Computed values

Task: estimate the DFT (PBEsol) result for the (101) surface of LaMn2Si2 (space group I4/mmm) (3.7 Å film).
Answer: electronic density of states near the Fermi level (within about 0.2 eV) 0.849 states/eV per atom, spin polarization near E_F 2.90 % and maximum spin magnetic moment on a single atom 2.826 Bohr magnetons

Task: estimate the DFT-LDA result for a (100) slab of vanadium dioxide(R) (9.2 Å thick layer).
Answer: electronic density of states near the Fermi level (within about 0.2 eV) 0.434 states/eV per atom, spin polarization near E_F 86.51 % and maximum spin magnetic moment on a single atom 1.490 Bohr magnetons

Task: estimate the MACE-MPA-0 (machine-learned potential) result for Zr4PtZn (space group C2/m, no. 12).
Answer: lowest optical-branch frequency at the BZ center (negative for an imaginary mode) 33.88 cm-1

Task: estimate the MACE-MPA-0 (machine-learned potential) result for InBP2 (space group P3m1, no. 156).
Answer: bulk modulus B 70 GPa

Q: What does PET-MAD-S 1.6+D3(BJ) (machine-learned potential) give for Ag2MgGeTeS3 (space group Cc, no. 9)?
A: The E_f is -0.58 eV per atom.

Task: estimate the DFT (PBE) result for the (100) surface of Li3Mo2AlO6 (space group C2/m) (13.5 Å film).
Answer: WF 3.99 eV

Q: What does DFT (PBEsol) give for a freestanding sheet of Ge2TeS?
A: The CBM depth below vacuum is 3.43 eV.

Q: What does SevenNet-l3i5 (machine-learned potential) give for Mg3Zn2O5 (space group C2/m, no. 12)?
A: The average volume per atom is 9.9 Å3/atom.

Task: estimate the DFT (PBEsol) result for a (110) slab of HfMoN2O2 (space group C2/m, no. 12) (3.7 Å thick layer) (remark: doubtful: the cells may differ in a second way, such as a distortion that only some of them made, so their differences needn't come from the stated change).
Answer: surface formation energy 0.66 J/m^2

Q: What does DFT (PBEsol) give for Be4Te3Se (space group P-43m, no. 215)?
A: The maximum phonon frequency at Γ (simulation cell) is 567.0 cm-1 and the formation energy referenced to the F-43m phases of BeTe and BeSe is 26.34 meV per atom.

Q: What does DFT (PBE) give for the (100) surface of theta-Al2Cu (space group I4/mcm) (15.2 Å film)?
A: The surface formation energy is 1.33 J/m^2.

Task: estimate the MACE-MPA-0 (machine-learned potential) result for LuSc2N3 (space group P-3m1, no. 164).
Answer: average volume per atom 12.1 Å3/atom